Calculations on an O atom (bonded to 2 In and 2 Zn at 1.89 to 2.38 Å) in low-density non-crystalline InGaZnO4 (mass density 5.53 g/cm³) (melt-quench model no. 1, without defects) with LAK on r2SCAN geometries (remark: such values missed their lab check; a learned potential made the glass; the sign means little, as η is near 1) yield a quadrupole coupling C_Q of ¹⁷O of -2.01 MHz. With r2SCAN (VASP), we obtain for Mg substituting for Al at an intrinsic stacking fault (ISF) on (111) in cubic AlP (space group F-43m) (charge state -1, relative to its bulk site on the lower-energy side of the polar fault) (remark: not checked against measurements; uncertain by about 0.005 eV from the potential step across the fault) a site energy (0.4 Å from the fault's middle towards the cation face, in hexagonal stacking) of -0.015 eV, a site energy (2.8 Å from the fault's middle towards the anion face, in hexagonal stacking) of -0.019 eV, a site energy (3.6 Å from the fault's middle towards the cation face, in cubic stacking) of 0.035 eV, a site energy (5.9 Å from the fault's middle towards the anion face, in cubic stacking) of -0.003 eV and a site energy (9.9 Å from the fault's middle towards the cation face, in cubic stacking) of 0.068 eV. With ωB97M-V//ωB97X-D3(BJ), we obtain for the gas-phase EI fragmentation MoFCl5 + e⁻ → [MoCl5]⁺ + F + 2e⁻ (remark: not checked against measurements) a thermochemical threshold energy at 0 K of 11.97 eV. Calculations on an O atom (bonded to 1 In, 1 Ga and 2 Zn; 3.65 Å from the defect) at an O vacancy (charge 0; the missing O was bonded to 2 Ga and 1 Zn; nearest metals Ga at 1.3 Å, Ga at 1.3 Å, Zn at 3.0 Å, Zn at 3.0 Å and Zn at 3.5 Å) in amorphous phase of In-Ga-Zn-O with 1:3:6 cation stoichiometry with LAK on r2SCAN geometries (remark: such values missed their lab check; a learned potential made the glass; includes a lasting rearrangement of the glass; the sign means little, as η is near 1) yield a quadrupole coupling C_Q of ¹⁷O of 2.16 MHz. Calculations on the clean α-MoO3(010) surface with an adsorbed Ru_4 cluster (minimum-energy configuration found, non-reacted with the surface) with rev-vdW-DF2 (remark: the same calculation in r2SCAN+rVV10 missed its lab check) yield a binding energy per atom against isolated adatoms (positive if bound) of 0.91 eV, an energy per atom relative to the bulk metal of 2.05 eV, a binding energy per atom against free atoms (positive if bound) of 5.11 eV and an energy to split into adsorbed clusters of 2 and 2 atoms of 0.63 eV. Calculations on a Zn atom (neighbours O at 1.88, 1.93 and 2.16 Å; H at 1.67 Å; nearest metal In at 3.00 Å; 1.67 Å from the defect) at interstitial H (charge -1; as H on metal; nearest metals Zn at 1.7 Å, Zn at 1.9 Å, In at 2.2 Å, Zn at 2.7 Å and Ga at 3.5 Å) in amorphous phase of In-Ga-Zn-O with 1:1:2 cation stoichiometry with r2SCAN (remark: not checked against measurements; a learned potential made the glass; usually not the lowest form at this charge; without the cell's charged background, about 0.2 eV higher per unit of positive charge; with the core hole its sign may differ) yield an initial-state Zn 1s binding-energy shift (relative to its element's mean in the defect-free film) of 0.41 eV and an initial-state Zn 1s binding-energy shift (relative to the same atom without the defect) of -0.46 eV. With PBEsol ΔSCF on r2SCAN+rVV10 geometries, we obtain for a Ta atom (bonded to 5 Cl, and to O of the surface) of intact adsorbed TaCl5 on hydroxylated α-Al2O3(0001), with 15.3 bridging OH per nm² (coverage 0.73 per nm²) (remark: not checked against measurements; a bond of the surface opens; less sure, as electrons probably drifted into a level that the hole pulls down; less sure for a transition metal in a compound) a core-level Ta 4f7/2 binding-energy shift (relative to Ta bonded to 5 Cl in gaseous TaCl5) of -2.58 eV. With r2SCAN + Boltzmann transport with a constant mean free path, we obtain for orthorhombic Rh5Si3 (space group Pbam) (r2SCAN-relaxed structure, c < a < b) (remark: not checked against measurements) a transverse orbital magnetoresistance Δρ/ρ (averaged over three axes, with field times mean free path at 100 T nm) of 2.8 %, a transverse orbital magnetoresistance Δρ/ρ (averaged over three axes, with field times mean free path at 1000 T nm) of 60 %, a longitudinal orbital magnetoresistance Δρ/ρ (averaged over three axes, with field times mean free path at 100 T nm) of 1.2 % and a longitudinal orbital magnetoresistance Δρ/ρ (averaged over three axes, with field times mean free path at 1000 T nm) of 25 %. With HISS + transition-state theory with r2SCAN prefactors, we obtain for oxygen vacancy (V_O) in amorphous gallium zinc oxide with Ga:Zn = 1:1 (N = 162 atoms, sample 7) (remark: a learned potential made the glass; not checked against measurements) a log10 of the defect's diffusivity in cm²/s (at 100 °C, Fermi level at the conduction band minimum, with trapping at charge 0) of -38.4, a log10 of the defect's diffusivity in cm²/s (at 200 °C, Fermi level at the conduction band minimum, with trapping at charge 0) of -30.4, a log10 of the defect's diffusivity in cm²/s (at 300 °C, Fermi level at the conduction band minimum, with trapping at charge 0) of -25.2 and a log10 of the defect's diffusivity in cm²/s (at 400 °C, Fermi level at the conduction band minimum, with trapping at charge 0) of -21.5. With CCSD(T)//ωB97X-D3(BJ), we obtain for the gas-phase reaction e + SiH2ClI → SiH2I + Cl⁺ + 2e (remark: not checked against measurements) a thermochemical threshold energy at 0 K of 17.46 eV. With r2SCAN-D4//ωB97X-D3(BJ), we obtain for the ionizing electron–ZrCl3(NCO) collision in the gas phase that yields the ZrCl3 cation, a neutral NCO fragment and 2 free electrons (remark: not checked against measurements) a thermochemical threshold energy at 0 K of 12.74 eV. Calculations on atomic C on the Si-terminated C54-TiSi2(111) surface (axes a < b < c, 1.5 C atoms/nm², most stable site) with rev-vdW-DF2 (remark: this method missed its lab check on pure metals; the clean surface is partly reconstructed; a host atom moved far off its site) yield an adsorption energy (C taken from gaseous CH4 minus 2 H2, negative if exothermic) of 1.51 eV.